Calculated properties

At the r2SCAN+rVV10 level, BeP2 (space group C2/c) shows a compression modulus of 97 GPa.
At the r2SCAN+D3 level, OsCl3 (space group P63/mcm) shows a compression modulus of 21 GPa.
At the DFT (r2SCAN) level, MoBe2 (space group Fd-3m) shows a compression modulus of 207 GPa.
According to r2SCAN+rVV10, ordered Hg$_{0.25}$Cd$_{0.75}$Se$_{2}$ (space group R$\bar{3}$) has a compression modulus of 59 GPa.
According to DFT (r2SCAN), Hf$_{3}$Au$_{2}$N$_{2}$ (space group R$\bar{3}$m) has a compression modulus of 186 GPa.
At the r2SCAN+rVV10 level, Ba$_{2}$InBi$_{2}$F (space group P2$_{1}$2$_{1}$2$_{1}$) shows a compression modulus of 35 GPa.
According to r2SCAN+U, LAMOX (space group Cmc2$_{1}$) has a compression modulus of 58 GPa.
According to DFT (r2SCAN), Zr$_{13}$Ta$_{3}$N$_{16}$ (space group Pm$\bar{3}$m) has a compression modulus of 279 GPa.
At the r2SCAN+rVV10 level, Fe$_{4}$GaS$_{8}$ (space group F$\bar{4}$3m) shows a compression modulus of 73 GPa.
At the r2SCAN+rVV10 level, KTa$_{3}$W$_{2}$Ru$_{4}$As$_{2}$ (space group P4/mmm) shows a compression modulus of 157 GPa.
At the r2SCAN+rVV10 level, KNaNi$_{2}$Rh$_{2}$AlSi$_{3}$ (space group P4/nmm) shows a compression modulus of 31 GPa.
At the r2SCAN+rVV10 level, BC$_{18}$OF$_{15}$ (space group P$\bar{1}$) shows a compression modulus of 13 GPa.
At the DFT (r2SCAN) level, Hf$_{3}$Sn$_{2}$O$_{8}$ (space group Pc) shows a compression modulus of 55 GPa.
According to r2SCAN+rVV10, TcB3O8 (space group P21) has a compression modulus of 18 GPa.
At the DFT (r2SCAN) level, K$_{2}$ZnHfSeS$_{3}$ (space group Cm) shows a compression modulus of 44 GPa.
According to DFT-PBEsol, Na3Ga3Te2O12 (space group Ia-3d) has a compression modulus of 106 GPa.